Within r2SCAN, Ti3W4C7 (P3m1) is found to have a shear elastic modulus of 239 GPa and a modulus of elasticity in tension of 579 GPa. Within r2SCAN, ordered TiGe₀.₅Si₁.₅ (C2, no. 5) is found to have a shear elastic modulus of 114 GPa and a modulus of elasticity in tension of 269 GPa. Within r2SCAN, CaYNi₄Si₄ (P4/mmm, no. 123) is found to have a shear elastic modulus of 71 GPa and a modulus of elasticity in tension of 181 GPa. Within r2SCAN, CaRhPd₆ (P6₃/mmc, no. 194) is found to have a shear elastic modulus of 54 GPa and a modulus of elasticity in tension of 144 GPa. Within r2SCAN, CaHg2O2 (C2/m) is found to have a shear elastic modulus of 21.6 GPa and a modulus of elasticity in tension of 56.9 GPa. TaMo₃PdHg (P2/m, no. 10) was studied in r2SCAN, where its shear elastic modulus equals 39 GPa and its modulus of elasticity in tension equals 110 GPa. KCuO2 (Cmcm) was studied in r²SCAN+rVV10, where its shear elastic modulus equals 20 GPa and its modulus of elasticity in tension equals 51 GPa. Within r2SCAN, Er₄Mg₇Ge₆ (C2/m, no. 12) is found to have a shear elastic modulus of 47 GPa and a modulus of elasticity in tension of 115 GPa. Within r²SCAN+rVV10, Sr4Cd2As2Se3 (P-3m1) is found to have a shear elastic modulus of 32 GPa and a modulus of elasticity in tension of 78 GPa. GaAlGe5O13 (P-1) was studied in r²SCAN+rVV10, where its shear elastic modulus equals 134 GPa and its modulus of elasticity in tension equals 339 GPa. rock-salt ScC was studied in r2SCAN, where its shear elastic modulus equals 77 GPa and its modulus of elasticity in tension equals 198 GPa. Within r2SCAN, PbSi₂O₅ (Pnma, no. 62) is found to have a shear elastic modulus of 22 GPa and a modulus of elasticity in tension of 54 GPa. Within r2SCAN, Ca₂Ni₇ (R-3m, no. 166) is found to have a shear elastic modulus of 59 GPa and a modulus of elasticity in tension of 153 GPa. MgNiIr₅CdB₂ (Cmmm, no. 65) was studied in r2SCAN, where its shear elastic modulus equals 95 GPa and its modulus of elasticity in tension equals 252 GPa. Within r2SCAN, Ni₃Ga₂Si₃ (R-3m, no. 166) is found to have a shear elastic modulus of 83 GPa and a modulus of elasticity in tension of 213 GPa. MnV₂(PO₄)₂ (P2₁/c, no. 14) was studied in r²SCAN+U, where its shear elastic modulus equals 50 GPa and its modulus of elasticity in tension equals 127 GPa. Within r2SCAN, ScCo16Si15 (R3) is found to have a shear elastic modulus of 117 GPa and a modulus of elasticity in tension of 300 GPa. Within r²SCAN+rVV10, Rb₄AsBr₃ (P2₁, no. 4) is found to have a shear elastic modulus of 6 GPa and a modulus of elasticity in tension of 15 GPa. Within r²SCAN+rVV10, Hg2CdZnTe4 (I-42m) is found to have a shear elastic modulus of 16 GPa and a modulus of elasticity in tension of 42 GPa. Within r2SCAN, Pt3AuPb4 (P-3m1) is found to have a shear elastic modulus of 26 GPa and a modulus of elasticity in tension of 72 GPa. Er4Mg3Si2 (P2/m) was studied in r2SCAN, where its shear elastic modulus equals 35 GPa and its modulus of elasticity in tension equals 87 GPa. Mg₂₄HgZn₇O₃₂ (P4/mmm, no. 123) was studied in r2SCAN, where its shear elastic modulus equals 110 GPa and its modulus of elasticity in tension equals 271 GPa. LiIrO₃ (C2/m, no. 12) was studied in r2SCAN, where its shear elastic modulus equals 33 GPa and its modulus of elasticity in tension equals 90 GPa. BaYCuSe₃ (Pnma, no. 62) was studied in r2SCAN, where its shear elastic modulus equals 22 GPa and its modulus of elasticity in tension equals 56 GPa. CuRhZrS₄ (P4₁22, no. 91) was studied in r2SCAN, where its shear elastic modulus equals 30 GPa and its modulus of elasticity in tension equals 81 GPa. Within r2SCAN, Os₅Pd₂ (R-3m, no. 166) is found to have a shear elastic modulus of 140 GPa and a modulus of elasticity in tension of 368 GPa. Within r²SCAN+U, MgVO₂ (I4₁/amd, no. 141) is found to have a shear elastic modulus of 118 GPa and a modulus of elasticity in tension of 290 GPa. Within r2SCAN, BaLa2Al2TiO9 (P3c1) is found to have a shear elastic modulus of 119 GPa and a modulus of elasticity in tension of 295 GPa. Within r2SCAN, Hf2Sn (C2/m) is found to have a shear elastic modulus of 52 GPa and a modulus of elasticity in tension of 136 GPa. Within PBEsol, rhombohedral GeSe (R3m) is found to have a shear elastic modulus of 34 GPa and a modulus of elasticity in tension of 83 GPa. Ta₃Ru₈Al₃Sn₂ (Pm-3m, no. 221) was studied in r²SCAN+rVV10, where its shear elastic modulus equals 138 GPa and its modulus of elasticity in tension equals 349 GPa. eta-carbide Mo₃Ni₃C was studied in r2SCAN, where its shear elastic modulus equals 121 GPa and its modulus of elasticity in tension equals 317 GPa.